Calculated properties

Formula	Symmetry	Case	Theory	Result	experiment
Ge₃Si	R3̄m, #166	neutral silicon vacancy, 72-site supercell, μ_Si at the Si-rich limit	SevenNet-0 (machine-learned potential)	ΔEf 1.60 eV	-
chalcopyrite CuGaSe₂	-	(110) surface, 3.9 Å slab	HSE06	E_vac − E_VBM 6.21 eV	-
Ag-Au-Cu-Al compound AgAuCu₂Al₈	C222, #21	-	PBE	mean atomic volume 16.4 Å^3/atom	-
rutile SnO2	P42/mnm	(100) surface, 9.5 Å film	HSE06	calculated direct band gap 3.231 eV	bulk SnO2 (rutile, P42/mnm): band gap 3.54 eV (298 K, direct)